Computed values

The initial uptake of tricarbonyl(trimethylenemethane)ruthenium after the inhibitor 3-hexyne (100 Pa; a full layer wherever it stays) on bare Ru(0001) versus amorphous TiO2 with 4.1 OH per nm² (precursor at 10 Pa) was studied in transition-state theory on r2SCAN+rVV10 (no better than guessing on published processes) (remark: this method missed its lab check on sticking probabilities; first steps on ideal surfaces, not a film's selectivity; one patch of a glass that a learned potential made; the limits are for a further step that takes 1 s or no time; this approach missed its lab check on selectivity; uptake on Ru(0001) is rough; uptake on TiO2 is rough), where its lower bound on log10 of the ratio of uptake rates, Ru(0001) to TiO2, at 150 °C equals 2.0, its lower bound on log10 of the ratio of uptake rates, Ru(0001) to TiO2, at 350 °C equals -8.9, its upper estimate of log10 of the uptake rate on Ru(0001) relative to TiO2 at 150 °C equals 3.7 and its upper estimate of log10 of the uptake rate on Ru(0001) relative to TiO2 at 350 °C equals -7.0.